First-principles data

[DFT-LDA] HgCaO2 [P63/mmc], (11-20) surface plane, t_film = 7.1 Å: electron affinity = 3.04 eV
[BEEF-vdW] Mo2BaF8 [Immm], (010) surface plane, t_film = 12.5 Å (remark: not the ground state): electron affinity = 4.07 eV
[TASK] HgCd2SSe2 [I-4m2], (100) surface plane, t_film = 4.3 Å: electron affinity = 3.25 eV
[hybrid DFT (HSE06)] CsAuSe3 [C2/c], (001) surface, 3.5 Å film: electron affinity = 2.59 eV
[DFT (r2SCAN)] SnSi6C [Cm], (010) surface, 7.3 Å film: electron affinity = 4.58 eV
[r2SCAN+D3(BJ)] BiCaBS4 [C2/m], 2D form, 2-layer: electron affinity = 3.82 eV
[HISS] MgCu2GeSe4 [I-42m], (100) surface, 11.4 Å film: electron affinity = 5.08 eV
[DFT (PBEsol)] β-rubidium silanide, (010) surface plane, t_film = 13.4 Å: electron affinity = 1.77 eV
[r2SCAN+rVV10] ReMo3TaS10 [Cm], 2D form, 2-layer (remark: doubtful): electron affinity = 4.90 eV
[DFT (PBEsol)] ordered MgSe0.5Te0.5 [I-42d], (110) surface plane, t_film = 17.5 Å: electron affinity = 3.57 eV
[HISS] rubidium calcium fluoride [P4/mbm], (100) surface plane, t_film = 12.5 Å: electron affinity = 1.09 eV
[r2SCAN+D4] Ga3InP3As [R3m], (11-20) surface plane, t_film = 5.9 Å: electron affinity = 4.80 eV
[hybrid DFT (HSE06)] CaSrSi [F-43m], (110) surface plane, t_film = 10.4 Å: electron affinity = 2.54 eV
[DFT (PBEsol)] lapieite (NiCuSbS3), (001) surface plane, t_film = 12.1 Å: electron affinity = 4.73 eV
[HISS] CdAg2SiSSe3 [Cm], (010) surface plane, t_film = 8.2 Å: electron affinity = 4.15 eV
[DFT (r2SCAN)] SrGeTeO6 [P312], (11-20) surface plane, t_film = 5.1 Å: electron affinity = 3.61 eV
[hybrid DFT (HSE06)] silver aluminum telluride, (010)-oriented film, around 9 Å thick, {110} surface in the parent cubic setting (remark: doubtful: this k-mesh is coarse for a metal): electron affinity = 3.95 eV
[WC] Zn2SrCs2S4 [C2/m], (110) surface plane, t_film = 11.8 Å: electron affinity = 2.04 eV
[HISS] AgZnVO4, (100) film, about 8 Å thick: electron affinity = 4.19 eV
[DFT-LDA] barium hexafluorostannate [Fm-3m], (001) surface plane, t_film = 13.6 Å: electron affinity = 3.87 eV
[DFT (r2SCAN)] Si4CGe3 [I-42m], (100) surface plane, t_film = 13.1 Å: electron affinity = 4.76 eV
[DFT-LDA] BiSbTe3 [R3m], 2D form, 2-layer: electron affinity = 4.70 eV
[DFT-LDA] magnesium nitride [R-3c], (11-20) surface plane, t_film = 10.8 Å: electron affinity = 2.09 eV
[DFT (PBEsol)] Al3PAs2 [C2], (100) surface, 5.9 Å film: electron affinity = 5.18 eV
[DFT (PBEsol)] Ga4AlP4Sb [Cm], (010) surface, 3.9 Å film: electron affinity = 3.77 eV
[HSE12s] SrLi2Se2 [P-3m1], (11-20) surface plane, t_film = 8.6 Å: electron affinity = 1.86 eV
[DFT (r2SCAN)] B5P2AsSb2 [C2], (100) surface plane, t_film = 7.7 Å: electron affinity = 4.52 eV
[DFT-LDA] Al2Ga2NP3 [R3m], (11-20) surface plane, t_film = 5.5 Å: electron affinity = 4.85 eV
[DFT-LDA] RuPS [P21/c], (100) surface plane, t_film = 10.7 Å: electron affinity = 4.97 eV
[DFT (PBEsol)] SnCd2GeP4 [I-4], (100) surface plane, t_film = 14.5 Å: electron affinity = 4.11 eV
[DFT (r2SCAN)] TiGeN2O [Cc], (010) surface plane, t_film = 12.0 Å: electron affinity = 3.15 eV
[DFT (PBEsol)] Hf2N2O [C2/m], (100) surface plane, t_film = 17.7 Å: electron affinity = 2.96 eV